First-principles data

r2SCAN run on orthorhombic U finished: width of hyperbolic range = 0.00 eV, mean interband ε2 from 800 to 2500 nm = 84
r2SCAN run on Sr2Ag4Sn3Ge in P-4m2 finished: width of hyperbolic range = 0.00 eV, mean interband ε2 from 800 to 2500 nm = 30
r2SCAN run on Y2Pd3PtIn2 in P3m1 finished: width of hyperbolic range = 0.00 eV, mean interband ε2 from 800 to 2500 nm = 30
r2SCAN run on Mg2Ni4Si3 in Cmce finished: width of hyperbolic range = 0.00 eV, mean interband ε2 from 800 to 2500 nm = 45
r2SCAN run on Ga4Rh5Sr2 in Fmmm, #69 finished: width of hyperbolic range = 0.00 eV, mean interband ε2 from 800 to 2500 nm = 40
r2SCAN run on Ca2Mg2Zn in C2/c, #15 finished: width of hyperbolic range = 0.00 eV, mean interband ε2 from 800 to 2500 nm = 45
r2SCAN run on AuBa2Pt3Sn4 in P-4m2, #115 finished: width of hyperbolic range = 0.00 eV, mean interband ε2 from 800 to 2500 nm = 33
r2SCAN run on Sr3Mg3Zn8 in Immm finished: width of hyperbolic range = 0.00 eV, mean interband ε2 from 800 to 2500 nm = 50
r2SCAN run on Ca3Ga4Zn2 in C2/m, #12 finished: width of hyperbolic range = 0.00 eV, mean interband ε2 from 800 to 2500 nm = 29
r2SCAN+rVV10 run on ordered SnSb0.8As0.2 in I4/mmm, #139 finished: width of hyperbolic range = 0.00 eV, mean interband ε2 from 800 to 2500 nm = 48
r2SCAN run on BaZn2Al3 in P6/mmm finished: width of hyperbolic range = 0.00 eV, mean interband ε2 from 800 to 2500 nm = 37
r2SCAN run on CuP3Pd4Sr2 in P-4m2, #115 finished: width of hyperbolic range = 0.00 eV, mean interband ε2 from 800 to 2500 nm = 20
r2SCAN run on ordered Hf2.5Zr0.5N2 in C2/m, #12 finished: width of hyperbolic range = 0.00 eV, mean interband ε2 from 800 to 2500 nm = 30
r2SCAN run on AlNbTa6 in Cmmm, #65 finished: width of hyperbolic range = 0.00 eV, mean interband ε2 from 800 to 2500 nm = 59
r2SCAN run on IrTi5Zn4 in P4/mmm, #123 finished: width of hyperbolic range = 0.00 eV, mean interband ε2 from 800 to 2500 nm = 33
r2SCAN run on FePtW2 in P4/mmm, #123 finished: width of hyperbolic range = 0.00 eV, mean interband ε2 from 800 to 2500 nm = 54
r2SCAN run on CaN2Nb in R-3m, #166 finished: width of hyperbolic range = 0.23 eV, mean interband ε2 from 800 to 2500 nm = 2.1
r2SCAN run on Al3Pt4SiSr2 in P-4m2, #115 finished: width of hyperbolic range = 0.00 eV, mean interband ε2 from 800 to 2500 nm = 36
r2SCAN run on AgAl4La2Si3 in P-4m2, #115 finished: width of hyperbolic range = 0.00 eV, mean interband ε2 from 800 to 2500 nm = 53
r2SCAN run on AlAuLu in P-62m, #189 finished: width of hyperbolic range = 0.00 eV, mean interband ε2 from 800 to 2500 nm = 26
r2SCAN run on LiRu2Sc3 in P4/mmm, #123 finished: width of hyperbolic range = 0.00 eV, mean interband ε2 from 800 to 2500 nm = 19
r2SCAN run on Al2RhSr in Cmcm, #63 finished: width of hyperbolic range = 0.00 eV, mean interband ε2 from 800 to 2500 nm = 30
r2SCAN run on LaCuAsO in P4/nmm finished: width of hyperbolic range = 0.71 eV, mean interband ε2 from 800 to 2500 nm = 3.5
r2SCAN run on AuBa2Ge3In4 in P-4m2, #115 finished: width of hyperbolic range = 0.00 eV, mean interband ε2 from 800 to 2500 nm = 37